First-principles data

Within HSE06 on r2SCAN+rVV10 geometries, GaN in the flat-layer P6_3/mmc-type hexagonal structure (planarity imposed), 16.7% of cation sites occupied by B (lattice-matched in plane to wurtzite (0001), biaxially strained by -1%, one SQS supercell (Ga40B8N48)) (remark: this method missed its lab check) is found to have a calculated band gap E_g (counting any defect levels) of 3.39 eV.
Within HSE06, interstitial O in amorphous In-Ga-Zn-O with an In:Ga:Zn atomic ratio of 1:3:6 (at a site where it rests at charge 0 as a peroxide ion, with O bonded to Ga at 1.93 Å, Ga at 1.95 Å, and O bonded to Zn at 1.97 Å, Zn at 2.05 Å) (remark: a learned potential made the glass; not checked against measurements, and a related check on crystals missed; a single hole may be bound too weakly; one site in one model; includes a lasting rearrangement of the glass) is found to have a correlation energy U including structural relaxation of -0.24 eV.
Within transition-state theory on optB88-vdW//r2SCAN+rVV10, MoCl5 adsorbed on a full inhibitor layer of bis(dimethylamino)dimethylsilane (bound by SiMe2(NMe2)2 → SiC6H17N2* + ½ H2; 1.9 per nm²), less one molecule per cell, on clean (0001) surface of ruthenium (lateral cell area: 1.57 nm²) (remark: not checked against measurements; with estimated vibrations) is found to have an E_a(molecular desorption, 400 °C) in the Arrhenius rate law of 5.20 eV, a log10 of the rate coefficient for molecular desorption in s⁻¹ at 250 °C of -31.5, a log10 of the rate coefficient for molecular desorption in s⁻¹ at 400 °C of -20.3 and a log10 of the rate coefficient for molecular desorption in s⁻¹ at 550 °C of -13.2.
dissociative electron attachment to gas-phase PH(SiH3) yielding P(SiH3)⁻ + H was studied in r2SCAN-D4//ωB97X-D3(BJ) (remark: not checked against measurements), where its thermochemical reaction threshold ΔE(0 K) equals 1.57 eV.
Within r2SCAN+rVV10, the reaction HfCl4 → HfCl3* + Cl* at a full inhibitor layer of HCOOH (bound by HCOOH → CHO2* + ½ H2; 7.4 per nm²) on clean (110) surface of tungsten (lateral cell area: 1.48 nm²) (remark: the inhibitors move aside, over an unknown barrier) is found to have a Bader charge of the reacting W atom at the transition state of 0.10 e, a Bader charge of the reacting Hf atom at the transition state of 2.57 e and a Bader charge of the reacting Cl atom at the transition state of -0.68 e.
gaseous PbCl2 (name: lead dichloride) was studied in ωB97M-V//ωB97X-D3(BJ), where its energy of the relaxed cation relative to the cation at the neutral geometry equals -0.51 eV and its energy change of the anion on relaxation from the neutral geometry equals -0.22 eV.
the sublimation of ZnCl2 (framework structure, space group Pna21, 4 formula units per primitive cell) was studied in PBE0-D4//rev-vdW-DF2 (remark: the same calculation in rev-vdW-DF2 missed its lab check on differences between like compounds), where its static sublimation energy without vibrational contributions equals 146.5 kJ mol⁻¹, its ΔH_sub(298 K) equals 143.0 kJ mol⁻¹ and its change in D4 dispersion energy on sublimation (static, gas minus crystal) equals 49.4 kJ mol⁻¹.
Within rev-vdW-DF2, the reaction Ti(CH3)(Cp)* → Ti(CH3)* + (Cp)* on Si-terminated C54-TiSi2(111) (remark: this method missed its lab check) is found to have a forward barrier E_a,fwd, referenced to the adsorbed reactant of 1.47 eV.
A Cl atom (bonded to 3 Ir of the surface) of reacted MoOCl4 (split into Cl3MoO (on Ir) and Cl (on Ir)) on bare Ir(111) (coverage 0.98 per nm²) was studied in r2SCAN+rVV10 (remark: other products may be lower), where its shortest Cl–Ir bond length to the surface equals 2.47 Å, its longest Cl–Ir(surf) bond length equals 2.50 Å and its height h above the top non-H atom of the adsorbate-free slab equals 1.9 Å.
the cleavage of the Ti–O bond by aqueous F⁻ in the Ti(OH)3-OTi(OH)3 cluster model of TiO2 (plus 3 explicit H2O, etchant conc. 1 M, route beginning with attachment of the incoming group to the metal) was studied in PBE0-D3(BJ)/SMD//B3LYP-D4 (remark: this method missed its lab check; the change with temperature is unreliable; the metal has fewer neighbors than in many solids, so may react far more easily than its film; the metal may hold too few waters; ωB97M-V's barriers on metals are below measured ones; forms with a further bridge, which can be much lower, were left out), where its log₁₀(k_TST/s⁻¹) per bond (80 °C, [etchant] = 1 M) equals 6.4.
Within ωB97M-V//ωB97X-D3(BJ), the polar dissociation of an isolated RuH(CO)4 molecule to Ru(CO)4⁺ and H⁻ by electron impact (remark: not checked against measurements; far from the other functionals) is found to have a thermochemical reaction threshold ΔE(0 K) of 8.80 eV.
Within scalar-relativistic Hartree-Fock, a pair of neutral H and In atoms in vacuum (vs. E_cm, classical scattering on the repulsive part of V(r), lowest state found) (remark: not checked against measurements) is found to have a diffusion cross-section Q⁽¹⁾ at E = 100 eV of 1.12 Å², a diffusion cross-section Q⁽¹⁾ at E = 300 eV of 0.532 Å², a diffusion cross-section Q⁽¹⁾ at E = 1000 eV of 0.196 Å² and a diffusion cross-section Q⁽¹⁾ at E = 3000 eV of 0.0627 Å².
dissociative electron attachment to gas-phase TeH(CF3) yielding H⁻ and Te(CF3) was studied in CCSD(T)//ωB97X-D3(BJ) (remark: not checked against measurements), where its thermochemical reaction threshold ΔE(0 K) equals 2.02 eV.
the elementary step CCN* → C2* + N* on the Si-terminated (011) surface of PtSi (axes b < a < c) was studied in harmonic transition-state theory on rev-vdW-DF2 (remark: this method missed its lab check on barriers; the surface itself rearranges), where its log10 of the forward rate constant in s⁻¹ at 200 °C equals -19.6, its log10 of the forward rate constant in s⁻¹ at 300 °C equals -13.9, its log10 of the forward rate constant in s⁻¹ at 400 °C equals -9.8 and its base-10 logarithm of the per-site reverse rate constant in s⁻¹ at 300 °C and unit coverages equals 2.2.
A Te substitutional in diamond cubic silicon (space group Fd-3m) (charge +1, spin 1/2, about Td symmetry, nucleus: Te with 4 Si at 2.64 to 2.65 Å, part of the defect, 2.64 Å from the atom with the most spin) was studied in DD-PBE0 on HSE06 geometries (remark: probably depends on the cell's size; sensitive to the k-mesh), where its atomic spin population (Voronoi partitioning) equals 0.020 electrons.
N(CH3)2(ads) on θ-CuAl2(001) (Al-term., 13.7 O/nm² preadsorbed) (simulation cell of 1.46 nm² in the surface plane) was studied in optB88-vdW//rev-vdW-DF2 (remark: the same calculation in rev-vdW-DF2 missed its lab check on clean surfaces; the surface itself rearranges; the layer rearranges into a lower form than its reference; the layer has a lower arrangement that the search missed; may include a further rebuilding of the surface), where its E_f [CH4(g)/NH3(g)/H2(g) reference] equals -0.50 eV and its adsorption energy relative to that on the clean surface (positive = destabilized) equals -1.26 eV.
Within r2SCAN+rVV10 on rev-vdW-DF2 geometries, an ordered monolayer of the amine C4H11N (R-NH2 → RNH2*, R = butyl) on bare (111) surface of Cu2O (4.84 × 10¹⁴ molecules/cm², 3 per cell) (remark: not checked against measurements; a non-stoichiometric surface may be more stable; not every molecule is bonded to the surface; includes a rearrangement of the surface) is found to have a reaction energy per molecule relative to the uncoated surface and gas-phase molecules (negative = favorable) of -1.63 eV.
A neutral P atom on Si's site in hydrogen-passivated silicon (001) 2×1 surface at −3.0% strain parallel to the surface (2.22 nm² slab cell) was studied in r2SCAN+rVV10 (remark: this method missed its lab check), where its E_seg, 9th → 6th layer (negative if favorable) equals 0.01 eV and its segregation energy from the ninth atomic layer to the top atomic layer, with that site's H gone to the gas as ½ H2 (negative if favourable) equals -0.57 eV.
Ta in place of Ga at the 180° domain wall on (10-10) in wurtzite GaN (the zigzag inversion boundary IDB*, charge +2, one defect per 99 Å² of wall, wall moving held flat) was studied in r2SCAN on r2SCAN+rVV10 geometries (remark: not checked against measurements), where its DW migration barrier, defect-free, same wall area equals 3.418 eV.
Within r2SCAN, a Zn atom (bonded to 4 O; 3.37 Å from the defect) at an O vacancy holding one H (charge +1; as H on metal; the missing O was bonded to 1 Ga and 2 Zn; nearest metals Zn at 1.9 Å, Zn at 2.1 Å, Ga at 2.1 Å, Zn at 2.8 Å and In at 3.3 Å) in amorphous InGaZnO4 (remark: such values missed their lab check; a learned potential made the glass; includes a lasting rearrangement of the glass; the sign means little, as η is near 1) is found to have a ⁶⁷Zn quadrupolar coupling constant C_Q of 20.5 MHz and an asymmetry parameter η of the electric field gradient tensor of 0.97.
Within r2SCAN-D4//ωB97X-D3(BJ), gaseous Cu(acac)(CO) (name: (acetylacetonato)(carbonyl)copper) (remark: not checked against measurements) is found to have an adiabatic IE of 8.05 eV.
Within optB88-vdW//rev-vdW-DF2, splitting of chemisorbed SiIOH into adsorbed SiOH and an iodine adatom on Si-terminated Mo3Si(110) (remark: the same calculation in rev-vdW-DF2 missed its lab check) is found to have a forward barrier E_a,fwd, referenced to the adsorbed reactant of 0.15 eV.
the aqueous cleavage of the Si-N bond of Si(NHSiH3)2F-NHSiH3 (a cluster model of silicon nitride) by H2F3⁻ (3 further explicit waters, etchant at 1 mol/L, associative path) was studied in ωB97M-V/C-PCM//B3LYP-D4 (remark: this method missed its lab check; the change with temperature is unreliable; ωB97M-V's Si-N barriers are far below those from measured etch rates), where its log₁₀(k_TST/s⁻¹) per bond (80 °C, [etchant] = 1 M) equals 3.0.
The etch step *In + *PH + HF(g) + H2O(g) → *In-F + *PH-H + H2O(g) (HF splitting its H-F bond over In and PH, with H2O as the proton's relay) on InP(100)-(2×2), ending in P dimers with one H each (lateral cell area of 1.39 nm²) was studied in r2SCAN+rVV10, where its interatomic In-F distance in the activated complex (bond made by the reaction) equals 2.13 Å, its interatomic O-H distance in the activated complex (bond made by the reaction) equals 1.04 Å, its interatomic P-H distance in the activated complex (bond made by the reaction) equals 1.77 Å, its F-H separation at the saddle point (bond broken in the reaction) equals 1.39 Å, its O-H separation at the saddle point (bond broken in the reaction) equals 1.18 Å and its lower bound on the magnitude of the transition-state imaginary frequency equals 576 1/cm.
dissociative electron attachment to gas-phase CH2 yielding H⁻ and CH was studied in B2GP-PLYP-D3(BJ)//ωB97X-D3(BJ) (remark: not checked against measurements), where its thermochemical reaction threshold ΔE(0 K) equals 3.81 eV.
A surface Hf atom (bonded to 5 O, and to 2 F of the adsorbate; 1.3 Å below the adsorbate-free surface's top heavy atom) beside reacted ClF3 (split into ClF (on O) and 2 × F (on Hf)) on bare (-111) surface of monoclinic HfO2 (adsorbed at a surface density of 0.76 × 10¹⁴ per cm²) was studied in r2SCAN ΔSCF on r2SCAN+rVV10 geometries (remark: its lab check passed, but had no case like this; its calibration, in a metal, may not carry over; other products may be lower; less sure for a transition metal in a compound), where its Hf 4f7/2 binding energy (referenced to the vacuum level of the adsorbate-free surface, calibrated to one measured line) equals 21.85 eV.
Within harmonic transition-state theory on optB88-vdW//rev-vdW-DF2, the elementary step CH3CHCH2* → CH3CHCH* + H* at the N/Ti-terminated (100) surface of TiN (remark: the same calculation in rev-vdW-DF2 missed its lab check on barriers) is found to have a log10 of the forward rate constant in s⁻¹ at 200 °C of -2.1, a log10 of the forward rate constant in s⁻¹ at 300 °C of 0.5, a log10 of the forward rate constant in s⁻¹ at 400 °C of 2.3, a base-10 logarithm of the per-site reverse rate constant in s⁻¹ at 300 °C and unit coverages of 7.8 and a log10 of the reactive sticking probability at 300 °C of -10.9.
Within ωB97M-V/C-PCM//B3LYP-D4, the ethylenediamine-assisted reaction Si(OH)2F-OSi(OH)3 + H2O (aq, Si-O cleavage, SiO2 cluster model) (3 added explicit waters, c(etchant) = 1 mol/L, along the associative path) (remark: this method missed its lab check) is found to have a Gibbs free energy of the reactant complex relative to the separated reactants at 25 °C of -8.5 kJ mol⁻¹, a ΔG_TS1 referenced to the separate reactants (Si–O bond making and H transfer, T = 25 °C) of 21.7 kJ mol⁻¹, a free energy of the adduct intermediate relative to the isolated reactants at 25 °C of -5.6 kJ mol⁻¹, a Gibbs free energy of TS2 (Si–O bond cleavage with H transfer) relative to the separated reactants at 25 °C of 22.6 kJ mol⁻¹ and a Gibbs free energy of the product complex relative to the separated reactants at 25 °C of 3.2 kJ mol⁻¹.
The reaction [C6H5N]H* + Ru(EtCp)2 → [C6H5N]Ru(EtCp)* + EtCpH (Ru(EtCp)2 = bis(ethylcyclopentadienyl)ruthenium) at a full inhibitor layer of aniline (bound by aniline + OH* → C6H6N* + H2O; 2.7 per nm²) on amorphous TiO2 with 4.1 OH per 100 Å² of surface (lateral cell area: 1.46 nm²) was studied in r2SCAN+rVV10 (remark: an unconfirmed saddle; one patch of a glass that a learned potential made), where its reacting H-C distance at the transition state equals 1.39 Å, its reacting Ru-N distance at the transition state equals 2.10 Å, its reacting N-H distance at the transition state equals 1.35 Å, its r_TS(Ru–C), shortest of 5 reacting contacts equals 2.18 Å and its longest of the 5 reacting Ru–C distances at the transition state equals 3.04 Å.
An O atom (bonded to 1 In and 2 Ga; 3.10 Å from the defect) at an O vacancy (charge 0; the missing O was bonded to 3 Ga; nearest metals Ga at 1.6 Å, Ga at 1.7 Å, Ga at 2.4 Å, Ga at 2.8 Å and Ga at 3.2 Å) in amorphous In-Ga-Zn oxide (In:Ga:Zn = 1:4:1) was studied in r2SCAN (remark: such values missed their lab check; a learned potential made the glass), where its ¹⁷O quadrupolar coupling constant C_Q equals 5.36 MHz and its asymmetry parameter η of the electric field gradient tensor equals 0.42.
the gas-phase dissociative ionization e⁻ + HfH(NMe2)3 → Hf(NMe2)3 + H⁺ + 2 e⁻ was studied in ωB97M-V//ωB97X-D3(BJ) (remark: not checked against measurements), where its thermochemical reaction threshold ΔE(0 K) equals 17.09 eV.
H2PO4⁻-mediated Si–O bond scission in the SiO2 model cluster SiF3-OSiH3 in water (3 added explicit waters, c(etchant) = 1 mol/L, along the associative path) was studied in ωB97M-V/SMD//B3LYP-D4 (remark: this method missed its lab check; no saddle was found, so a constrained structure stands in for it), where its electronic energy of the first transition state (Si-O bond formation) relative to the separated reactants equals -29.6 kJ mol⁻¹.